Computed values

## α-cristobalite SiO2(101) with a surface NH2 density of 4.9 nm⁻², surface N atom (bonded to H, and to C of the adsorbate; 2.0 Å above the adsorbate-free surface's top heavy atom) beside reacted CO (turned into CH2NO (with NH2 from the slab, on Si)), surface concentration Γ = 0.61 nm⁻²
r2SCAN on r2SCAN+rVV10 geometries results
remark: one of several forms of this termination; the surface is metastable, as it has a lower form; other products may be lower; less sure, as electrons probably drifted into a level that the hole pulls down
final-state Bader charge of N, including the core-hole charge: -1.15 e

## a-HfO2 functionalized with OH at 6.7 groups/nm², surface Hf atom (bonded to 6 O, and to Cl of the adsorbate; 3.3 Å below the adsorbate-free surface's top heavy atom) beside intact adsorbed GaCl3, surface concentration Γ = 0.84 nm⁻²
PBEsol ΔSCF on r2SCAN+rVV10 geometries results
remark: its lab check passed, but had no case like this; one small patch, and a learned potential made the glass; its calibration, in a metal, may not carry over; a bond of the surface opens; less sure for a transition metal in a compound
BE(Hf 4f7/2) relative to E_vac of the surface prior to adsorption (single-line experimental calibration): 20.47 eV